Formula & Symmetry & System & Method & Density of states within about 0.4 eV of the Fermi level [states/eV per atom] \\
\hline
platinum thallium silicide (Pt$_{5}$TlSi) & P4/mmm, No. 123 & neutral vacant thallium site, 28-atom supercell, +2.25% in-plane biaxial strain, (001)-oriented in the ordered crystal's frame & PBEsol & 0.653 \\
Ti$_{4}$SSe$_{7}$ & Pm, No. 6 & substitutional phosphorus on the selenium site (site 7 of 7), 1/28 substitution & PBE+D3(BJ) & 0.418 \\
cobalt nickel silicide (Co$_{3}$NiSi$_{8}$) & Cmmm, No. 65 & substitutional gold on the cobalt site (site 2 of 2), 1/6 substitution & AM05 & 0.203 \\
Ta3Fe & Fm-3m & - & PBE+rVV10L & 0.802 \\
InBi & P63/mmc & (11-20) surface, 8.7 Å film & LDA & 0.725 \\
MoAl5 & P6322 & - & rev-vdW-DF2 & 0.198 \\
lanthanum iridium boride (LaIr$_{3}$B$_{2}$) & P6/mmm, No. 191 & substitutional barium on the lanthanum site, 16.7% Ba substitution & LAK & 0.260 \\
tantalum tungsten arsenide (TaWAs$_{4}$) & Cm, No. 8 & neutral arsenic on the tungsten site, periodic cell with 36 atoms & PBE & 0.326 \\
tantalum molybdenum sulfide (TaMoS$_{4}$) & P$\bar{6}$m2, No. 187 & neutral sulfur on the molybdenum site, periodic cell with 24 atoms & PBEsol & 0.455 \\
hafnium boride (HfB$_{2}$) & P$\bar{3}$m1, No. 164 & neutral nitrogen interstitial, periodic cell with 54 atoms & r²SCAN & 0.113 \\
Hf$_{4}$Zr$_{2}$C$_{5}$N & Pm, No. 6 & - & PBE & 0.159 \\
Si$_{5}$Ge$_{3}$Sn$_{2}$ & R3m, No. 160 & substitutional antimony on the tin site (next to 4 Si), 25% Sb substitution & optB88-vdW & 0.218 \\
tantalum tungsten molybdenum selenide (TaWMo$_{2}$Se$_{8}$) & P3m1, No. 156 & substitutional bismuth on the selenium site (site 5 of 8), 1/24 substitution & PBE+D3(BJ) & 0.192 \\
HfZrN2 & R-3m & neutral N vacancy, 28-atom cell & PBEsol & 0.330 \\
FeB-type TiSi & Pnma & Hf substituting for Ti, 25% Hf & PBEsol & 0.381 \\
Mg-Pd-Cu compound Mg$_{3}$PdCu$_{8}$ & P$\bar{4}$m2, No. 115 & - & PBE & 0.327 \\